Q: What does r2SCAN meta-GGA give for a neutral missing N atom (VN) in trigonal In1 N1 Ti1 Zr1 (space group P-3m1) (nitrogen chemical potential at its upper limit)?
A: The defect formation energy is 4.7 eV.

Task: estimate the r2SCAN meta-GGA result for a neutral missing O atom (VO) in tetragonal Mg1 O4 Ru1 (space group I4_1md) (oxygen chemical potential at its upper limit).
Answer: defect formation energy 1.2 eV